DFT results

Calculations on AuCNiSc2 (P4/mmm, no. 123) with DFT-r2SCAN yield an interband contribution to ε2 at 3 eV of 8.7 and an interband contribution to ε2 at 5 eV of 7.7.

Calculations on CaNi2Si (R-3m, no. 166) with DFT-r2SCAN yield an interband contribution to ε2 at 3 eV of 9.0 and an interband contribution to ε2 at 5 eV of 5.5.

With DFT-r2SCAN, we obtain for AgAl2La (Cmcm, no. 63) an interband contribution to ε2 at 3 eV of 9.4 and an interband contribution to ε2 at 5 eV of 8.2.

Calculations on AuBa2Sn2 (C2/m, no. 12) with DFT-r2SCAN yield an interband contribution to ε2 at 3 eV of 9.3 and an interband contribution to ε2 at 5 eV of 6.3.

Calculations on Ba2Ge4MgZn3 (P-4m2, no. 115) with DFT-r2SCAN yield an interband contribution to ε2 at 0.5 eV of 27, an interband contribution to ε2 at 0.75 eV of 14, an interband contribution to ε2 at 1 eV of 9.7, an interband contribution to ε2 at 1.25 eV of 8.0, an interband contribution to ε2 at 1.5 eV of 13 and an interband contribution to ε2 at 2 eV of 17.

With DFT-r2SCAN, we obtain for Ga3Tb (Pm-3m, no. 221) an interband contribution to ε2 at 0.5 eV of 55, an interband contribution to ε2 at 0.75 eV of 22, an interband contribution to ε2 at 1 eV of 16, an interband contribution to ε2 at 1.25 eV of 28, an interband contribution to ε2 at 1.5 eV of 43 and an interband contribution to ε2 at 2 eV of 34.

With DFT-r2SCAN, we obtain for Al2NiYb (Cmcm, no. 63) an interband contribution to ε2 at 3 eV of 14 and an interband contribution to ε2 at 5 eV of 6.7.

Calculations on As3PS3Y8 (R-3m, no. 166) with DFT-r2SCAN yield an interband contribution to ε2 at 0.5 eV of 40, an interband contribution to ε2 at 0.75 eV of 18, an interband contribution to ε2 at 1 eV of 17, an interband contribution to ε2 at 1.25 eV of 11, an interband contribution to ε2 at 1.5 eV of 6.9 and an interband contribution to ε2 at 2 eV of 3.5.